First-principles data

1. B2FeNi (space group Pmn2_1, no. 31), biaxially strained by -1% in the (001) plane: DFT-LDA E_strain 2.570 meV/atom, mean in-plane stress σ∥ (positive = tensile) -5.603 GPa
2. ordered Sn0.5Ge0.5O2 (space group I-4m2, no. 119), [001] axis strained uniaxially by +2.4%: PET-OMAD-S (machine-learned potential) E_strain 3.113 meV/atom, σ (uniaxial, tension positive) 3.387 GPa
3. Ge2Sb2Se2Te3 (space group Cm, no. 8), biaxially strained by +4.5% in the (001) plane: MACE-MPA-0 (machine-learned potential) E_strain 24.68 meV/atom, mean in-plane stress σ∥ (positive = tensile) 2.582 GPa
4. Cu3PSe4 (space group Pmn2_1, no. 31), ε_biax = +1% in the (100) plane, all other strains zero: PET-OMAD-S (machine-learned potential) E_strain 2.059 meV/atom, mean in-plane stress σ∥ (positive = tensile) 1.613 GPa
5. HgCdSTe (space group R3m), +0.75% biaxial strain in the (10-10) plane: PET-OMAD-S (machine-learned potential) E_strain 0.652 meV/atom, mean in-plane stress σ∥ (positive = tensile) 0.483 GPa
6. Se8Sn3Ta, freestanding sheet, biaxial strain ε∥ = +2%: GGA-PBEsol E_strain 7.565 meV/atom, avg. in-plane σ2D (tension > 0) 1.413 N/m
7. ordered W0.5Mo0.5Ru3 (space group P-6m2, no. 187), ε_biax = +3% in the (0001) plane, all other strains zero: PET-OMat-S (machine-learned potential) E_strain 47.49 meV/atom, mean in-plane stress σ∥ (positive = tensile) 16.44 GPa
8. Br5CoCs3 (space group I4/mcm, no. 140), biaxially strained by -1% in the (001) plane: SevenNet-0 (machine-learned potential) E_strain 0.331 meV/atom, mean in-plane stress σ∥ (positive = tensile) -0.125 GPa